DFT results

La3Co4Si2B2Br (I-4m2); PBEsol; formation energy: -0.76 eV/atom
LaCeO2 (lanthanum cerium oxide) (C2/m); r2SCAN; volume: 19.7 Å³/atom
2H-silicon carbide; HISS; theoretical band gap by HISS: 3.67 eV; theoretical excess of the least direct gap over the band gap by HISS: 2.03 eV [observed: band gap 3.3 eV (2H, 298 K, indirect, approximate)]
Ir3GeSi2 (Pnma); r2SCAN; shear modulus: 94 GPa; Young's modulus: 246 GPa